First-principles data

In$_2$O$_3$ in the amorphous phase, O atom (bonded to 3 In at 2.05 to 2.09 Å) (the lower in coupling of 2 such), defect-free, quenched sample 2 / r2SCAN with semicore states (remark: such values missed their lab check; a learned potential made the glass) / nuclear quadrupole coupling constant C_Q of ¹⁷O 5.26 MHz
As_Si defect in the topmost plane of the Si-terminated (110) surface of Mo$_3$Si / rev-vdW-DF2 / height of As relative to the top atomic plane of the clean surface 0.15 Å / displacement Δr of As from its nominal lattice site 0.15 Å / As–Mo NN distance 2.63 Å / As Bader charge -0.67 e / max. host atom displacement 0.09 Å
isolated neutral Tc–Ir atom pair, lowest electronic state found, spin-unrestricted / scalar-relativistic LDA (remark: unlike r2SCAN's) / net number of unpaired spins at a separation of 0.35 Å 2 / net number of unpaired spins at a separation of 0.6 Å 4
amorphous InGaZnO$_4$ with a low mass density of 4.75 g cm⁻³, O atom (neighbours In at 2.10 Å (which has 5 O), In at 2.11 Å (5 O), In at 2.14 Å (4 O); 2.19 Å from the defect) at an O vacancy holding one H (charge -1; as H on metal; the missing O was bonded to 3 In; nearest metals In at 2.0 Å, In at 2.2 Å, In at 2.3 Å, Ga at 3.2 Å and Zn at 3.6 Å) / LAK ΔSCF on r2SCAN geometries (remark: not checked against measurements; a learned potential made the glass; it may ionize in a larger cell; metals trap two of the electrons, and in HSE06 such forms are almost never as stable as charge +1; without the cell's charged background, about 0.2 eV higher per unit of positive charge) / ΔBE(O 1s) relative to the O mean in the defect-free film -1.28 eV
a-In–Ga–Zn–O with cation ratio In:Ga:Zn = 1:3:6, Ga atom (neighbours O at 1.79, 1.84 and 1.87 Å; nearest metal Ga at 2.62 Å; 2.55 Å from the defect) with the most spin in its sphere at an O vacancy (charge +1; the missing O was bonded to 1 Ga and 3 Zn; nearest metals Zn at 2.1 Å, Zn at 2.2 Å, Zn at 2.5 Å, Ga at 2.5 Å and Ga at 3.1 Å) / r²SCAN (remark: not checked against measurements; a learned potential made the glass; this method's Ga and In couplings were 30 to 70% too small in two measured radicals; the isotropic part lacks core polarization; this form is never the stable one in HSE06) / ⁶⁹Ga isotropic hyperfine coupling constant 984 MHz / gallium-69 principal hyperfine value of least magnitude 910 MHz / principal ⁶⁹Ga HFCC (middle in magnitude) 917 MHz / principal value of A(⁶⁹Ga) with the largest magnitude 1125 MHz
amorphous ternary oxide containing indium and gallium in a mole ratio of 1 to 1, O atom (bonded to 3 In and 1 Ga; 2.93 Å from the defect) at interstitial H (charge +1; as a hydroxyl; nearest metals Ga at 2.5 Å, Ga at 2.6 Å, In at 2.7 Å, In at 3.0 Å and In at 3.0 Å) / r²SCAN (remark: such values missed their lab check; a learned potential made the glass) / nuclear quadrupole coupling constant C_Q of ¹⁷O 3.09 MHz / electric-field-gradient (EFG) asymmetry η 0.84
RuO$_2$/o-HfO$_2$/RuO$_2$ stack in short circuit ((001)-oriented Pca2_1 film, O-terminated (100) electrodes), 8 cation planes thick, rutile RuO2 strained to fit the film, abrupt single-domain model, polarization counted from cubic fluorite / r2SCAN+rVV10 (remark: not checked against measurements; an electrode reconstructed; sensitive to spin) / E$_⊥$ in the film (normal to the film plane, negative if opposing P) -9.7 MV/cm
gaseous MoF5⁻, triplet, anion of: molybdenum pentafluoride / ωB97X-D3(BJ) / Mo partial atomic charge (Hirshfeld) 0.75 e / lowest net atomic charge on F from Hirshfeld population analysis -0.42 e / maximum F partial atomic charge (Hirshfeld) -0.30 e / Hirshfeld spin population on the Mo atom 1.66 / minimum F atomic spin population (Hirshfeld) 0.05 / maximum Hirshfeld spin population on a single F atom 0.10
Si(100)-(2×1), with one H on each dimer atom, reaction Si-H* + RuCpEt(CO)2 → Si-RuEt(CO)2* + CpH (RuCpEt(CO)2 = dicarbonyl(cyclopentadienyl)(ethyl)ruthenium), 1.18 nm² cell, gas at 10 Pa / transition-state theory on optB88-vdW//r2SCAN+rVV10 (remark: not checked against measurements) / −k$_B$ d ln k$_{des}$/d(1/T) of the gaseous product at 250 °C 0.61 eV / log10 k in s⁻¹ for the product desorption step at 250 °C 11.8
ZrBr$_3$ in P6$_3$/mcm / rev-vdW-DF2 (remark: not checked against measurements; has imaginary modes; open d shells are described poorly without a U) / ΔH$_f$(298 K) from Zr(s) and Br$_2$(g, 1 bar), harmonic approximation -1.624 eV/atom
isolated neutral Li–Co atom pair, lowest electronic state found / scalar-relativistic r2SCAN / ε$_{HOMO}$(R = 0.07 Å) -5.59 eV / ε$_{HOMO}$(R = 0.1 Å) -5.54 eV / ε$_{HOMO}$(R = 0.125 Å) -5.55 eV / ε$_{HOMO}$(R = 0.15 Å) -5.57 eV / ε$_{HOMO}$(R = 0.2 Å) -5.61 eV / ε$_{HOMO}$(R = 0.25 Å) -5.68 eV
aqueous [Ru(NH3)3(OH)(H2O)2]⁺, octahedral, singlet / ωB97M-V/SMD//B3LYP-D4 with no outer waters / HOMO energy level (E$_{HOMO}$) -7.185 eV / lowest unoccupied molecular orbital (LUMO) energy (state may be diffuse) 0.587 eV / continuum solvation energy -307.2 kJ/mol / dipole moment (origin at the center of mass) 9.62 D
w-AlN:La with La at 25% of cation sites, filling adjacent (0001) cation layers successively, stress-free, Al36La12N48 cell / PBEsol (remark: the cell is held, and may deform if free) / ε$_⊥$(0) relative to c at fixed strain 15.07 / static dielectric tensor component ε$_{33}$ at fixed strain 14.94
germanium (space group Fd-3m) substitutionally doped with bismuth to 2.0×10²⁰ atoms/cm³ (0.463 atomic percent), periodic array of neutral dopants, at the undoped r2SCAN lattice, conduction band edge taken at L / r²SCAN (remark: not checked against measurements) / change in Fermi level penetration into the conduction band caused by the spin–orbit interaction (undoped host, rigid-band model, matched electron concentration) 0.000 eV
a-In–Ga–Zn–O with cation ratio In:Ga:Zn = 1:4:1, O atom (bonded to 2 In and 1 Ga; 3.35 Å from the defect) at an O vacancy holding one H (charge -1; as H on metal; the missing O was bonded to 1 In and 2 Ga; nearest metals Ga at 1.5 Å, In at 1.6 Å, Ga at 2.3 Å, Ga at 3.3 Å and Zn at 3.6 Å) / r²SCAN (remark: such values missed their lab check; a learned potential made the glass; metals trap two of the electrons, and in HSE06 such forms are almost never as stable as charge +1) / nuclear quadrupole coupling constant C_Q of ¹⁷O 5.67 MHz / electric-field-gradient (EFG) asymmetry η 0.60
amorphous ternary oxide containing indium and zinc in a mole ratio of 1 to 3, O atom (bonded to 2 In and 2 Zn at 2.01 to 2.29 Å), defect-free, quenched sample 4 / r2SCAN with semicore states (remark: such values missed their lab check; a learned potential made the glass) / nuclear quadrupole coupling constant C_Q of ¹⁷O 3.39 MHz